{"formula": "(001)-oriented sodium thioarsenate surface", "sg": "P-421c", "case": "7.2 Å thick", "xc": "DFT (PBEsol)", "calculated direct gap Eg,dir [eV]": 2.178}
{"formula": "beta-hafnium nitride bromide", "case": "sheet, 1-layer", "xc": "DFT (LDA)", "energy of cleavage [J m-2]": 0.16}
{"formula": "TaGeSi", "sg": "C2", "case": "(001) surface, 6.7 Å film", "xc": "DFT (PBE)", "work function Φ [eV]": 4.26}
{"formula": "gallium aluminum antimonide (GaAl4Sb5)", "sg": "Imm2", "case": "(100) slab, 8.7 Å thick", "xc": "DFT (PBEsol)", "electron affinity χ [eV]": 4.20}
{"formula": "Fe2Co6PdPtNi6", "sg": "I4mm", "xc": "AM05", "net spin moment [μB per atom]": 1.29}
{"formula": "Ti4C3N", "sg": "R-3m", "case": "neutral N-on-C antisite (NC) (site 1 of 2), 32-atom supercell, referenced to the pure elements", "xc": "DFT (PBE)", "E_form [eV]": -1.73}
{"formula": "Ti-Ta-Ru compound TiTaRu2", "sg": "P4/mmm", "case": "(110) slab, 8.7 Å thick", "xc": "AM05", "work function Φ [eV]": 4.22}
{"formula": "(110)-oriented B3 titanium carbide surface", "case": "8.3 Å thick", "xc": "DFT (PBEsol)", "IP [eV]": 3.47}
{"formula": "thorium gallium hydride (Th2GaH4)", "sg": "I4/mcm", "case": "Sn at the Ga position (SnGa), 1/6 substitution", "xc": "SevenNet-l3i5 (machine-learned potential)", "substitution energy [eV]": -0.15}
{"formula": "lead calcium fluoride (PbCa2F6)", "sg": "P-3m1", "case": "(10-10) slab, 6.8 Å thick", "xc": "PBE0@PBE", "electron affinity χ [eV]": 1.49}
{"formula": "K-Hg compound KHg2", "sg": "Imma", "case": "neutral Hg vacancy defect (VHg), supercell size: 24 atoms", "xc": "DFT (PBEsol)", "density of states within about 0.4 eV of the Fermi energy [states/eV per atom]": 0.448}
{"formula": "MgZnCl4", "sg": "C2/m", "xc": "PBE+D3(BJ)", "lattice constant a [angstrom]": 13.21, "b [angstrom]": 3.584, "unit cell dimension c [angstrom]": 12.40, "ρ [g cm⁻³]": 2.968, "average nearest-neighbor distance [angstrom]": 2.478, "cell angle beta (conventional cell) [°]": 118.1}
{"formula": "indium gallium phosphide (In2GaP3)", "sg": "P3m1", "case": "(11-20) slab, 6.1 Å thick", "xc": "DFT (PBEsol)", "calculated direct gap Eg,dir [eV]": 0.794}
{"formula": "potassium zirconate", "sg": "Pnma", "case": "Ba at the K position (BaK), 1/8 substitution", "xc": "DFT (r2SCAN)", "remark": "doubtful", "substitution energy [eV]": 0.41}
{"formula": "Ni2AsBi", "sg": "P-6m2", "case": "(11-20) surface, 3.8 Å film", "xc": "PBE+rVV10L", "remark": "doubtful: it includes the strain energy of another functional's geometry", "surface formation energy [J m-2]": 0.65}
{"formula": "MgO", "sg": "Fm-3m", "case": "(001) surface, 12.6 Å film", "xc": "PBE+D2", "IP [eV]": 5.23, "measured": "MgO (Fm-3m): ionisation energy 6.7 eV (MIES)"}
{"formula": "YAlN2", "sg": "P3m1", "case": "(11-20) surface, 6.9 Å film", "xc": "DFT (r2SCAN)", "electron affinity χ [eV]": 1.64}
{"formula": "lanthanum scandium aluminum oxide (La2ScAlO6)", "sg": "R-3", "case": "Ti at the Sc position (TiSc), 1/4 substitution", "xc": "vdW-DF-C09", "net spin magnetization integrated over the cell [μB]": 1, "max. atomic spin moment ms [μB]": 0.691}
{"formula": "CoNiAl2", "sg": "P4/mmm", "case": "(110) surface, 9.9 Å film", "xc": "PET-OMat-S (machine-learned potential)", "surface formation energy [J m-2]": 1.76}
{"formula": "GeSi3O8", "sg": "Cmmm", "case": "neutral Si vacancy defect (VSi) (site 1 of 2), supercell size: 24 atoms", "xc": "MS2", "calculated largest energy gap near the Fermi level [eV]": 3.652, "calculated HOMO-LUMO energy gap ΔEHL [eV]": 0.000}
{"formula": "Sn2S3Se", "sg": "Cm", "xc": "MACE-MPA-0+D3(BJ) (machine-learned potential)", "E_form [eV per atom]": -0.51}
{"formula": "pyrargyrite silver thioantimonite", "case": "Si at the Sb position (SiSb), 1/4 substitution", "xc": "DFT (PBE)", "remark": "doubtful: it includes the strain energy of another functional's geometry", "substitution energy [eV]": 0.33}
{"formula": "MgCd2HgSe4", "sg": "Cm", "xc": "DFT (PBEsol)", "lattice constant a [angstrom]": 14.23, "b [angstrom]": 4.304, "unit cell dimension c [angstrom]": 7.396, "ρ [g cm⁻³]": 5.701, "average nearest-neighbor distance [angstrom]": 2.606, "cell angle beta (conventional cell) [°]": 100.2}
{"formula": "Ge3Si11", "sg": "R3m", "case": "neutral Si vacancy defect (VSi) (site 9 of 11), supercell size: 42 atoms", "xc": "DFT (PBEsol)", "average outward displacement of the defect's nearest neighbors [angstrom]": -0.561, "maximum host-atom displacement [angstrom]": 1.896}